Computed values

formula & symmetry & system & functional & remark & result \\
\hline
low-density amorphous structure of InGaZnO4 at 5.53 grams per cubic centimetre & - & Ga atom (neighbours O at 1.80, 1.82 and 1.84 Å; H at 1.63 Å; nearest metal Zn at 2.93 Å; 1.58 Å from the defect) at an O vacancy holding one H (charge -1; as H on metal; the missing O was bonded to 1 In and 2 Ga; nearest metals Ga at 1.6 Å, In at 2.1 Å, Ga at 2.5 Å, Zn at 3.4 Å and In at 3.5 Å) & HSE06 on r2SCAN geometries & such values missed their lab check; a learned potential made the glass; metals trap two of the electrons, and in HSE06 such forms are almost never as stable as charge +1; includes a lasting rearrangement of the glass & ⁷¹Ga NMR quadrupolar coupling parameter C_Q -16.6 MHz; asymmetry parameter of the nuclear quadrupole interaction 0.81 \\
(31-43) twin boundary in hcp titanium & - & - & PBEsol & the same calculation in r2SCAN missed its lab check; may depend on the cell's size; the boundary is a wide layer & grain-boundary energy, γ_GB 0.671 J m-2 \\
orthorhombic Y3ReB7 & Cmcm & r²SCAN meta-GGA geometry, axes labelled b, c, a from longest to shortest & PBEsol + Boltzmann transport with a constant relaxation time & the same calculation in r2SCAN missed its lab check on Hall coefficients for a constant mean free path; the mean Hall coefficient's sign depends on the scattering that is assumed & normal Hall coefficient at 295 K (low field along a, negative for n-type conduction) -34.1 ×10⁻¹⁰ m³/C; 295 K ordinary Hall coeff. (low field, B along b, − for electrons, + for holes) -19.2 ×10⁻¹⁰ m³/C; 295 K low-field ordinary Hall coefficient (B along c, electrons negative, holes positive) -3.17 ×10⁻¹⁰ m³/C; 295 K ordinary Hall coeff. (low field, avg. over directions, − for electrons, + for holes) -18.8 ×10⁻¹⁰ m³/C \\
reactant complex of the gas-phase ligand exchange SiH3N(CH3)2 + Zn(C2H5)2 → SiH3CH2CH3 + Zn(N(CH3)2)(C2H5) & - & multiplicity: singlet & ωB97X-D3(BJ) & - & S_rel (298 K, 1 bar, separated reactants as zero) -180.9 J/(mol K); Hirshfeld group charge Q of the atoms originating from the first reactant 0.13 e \\
an O vacancy holding two H in amorphous In-Ga-Zn oxide (In:Ga:Zn = 3:1:2) & - & - & HSE06 (relaxed in HSE06) & a learned potential made the glass; not checked against measurements & site-to-site standard deviation of the H incorporation energy into the vacancy from H2 gas, per H, q = 0 (empty) and q = 0 (filled), E_F at the CBM 0.25 eV; site-to-site standard deviation of the H incorporation energy into the vacancy from H2 gas, per H, q = +2 (empty) and q = 0 (filled), E_F at the CBM 0.23 eV \\
amorphous oxide with a metal composition of In:Ga:Zn = 1:3:6 & - & Zn atom (bonded to 4 O; 3.66 Å from the defect) at an O vacancy holding two H (charge +2; as one H on metal and a hydroxyl; the missing O was bonded to 1 In, 1 Ga and 2 Zn; nearest metals Ga at 1.9 Å, Zn at 2.0 Å, Zn at 2.2 Å, In at 3.1 Å and Ga at 3.5 Å) & r²SCAN & not checked against measurements; a learned potential made the glass; without the cell's charged background, about 0.2 eV higher per unit of positive charge; with the core hole its sign may differ & initial-state Zn 1s core-level binding energy shift relative to the Zn average in the defect-free film 0.55 eV; initial-state chemical shift of the Zn 1s XPS binding energy from the same atom's defect-free value -0.06 eV \\
β-Si3N4(0001) surface with 6.0 NH2/nm² and 6.0 NH/nm² & - & reaction N-H* + N-SiCl3* → (N)2SiCl2* + HCl (later ligand exchange; following N-H* + SiCl4 → N-SiCl3* + HCl; the grafted Si is bonded to one NH of the surface), surface supercell of 1.50 nm² & ωB97M-V//r2SCAN+rVV10 & r2SCAN+rVV10 missed its lab check on barriers & activation energy 2.10 eV; E_a,rev (from adsorbed products) 1.75 eV \\
In-Zn-O in the amorphous phase (In:Zn at. ratio 1:2) & - & O atom (bonded to 2 In and 2 Zn; 3.27 Å from the defect) at an O vacancy (charge 0; the missing O was bonded to 2 In and 2 Zn; nearest metals In at 1.5 Å, Zn at 1.9 Å, In at 2.6 Å, Zn at 3.0 Å and Zn at 3.0 Å) & HSE06 on r2SCAN geometries & such values missed their lab check; a learned potential made the glass & C_Q (e²qQ/h) of ¹⁷O -3.25 MHz \\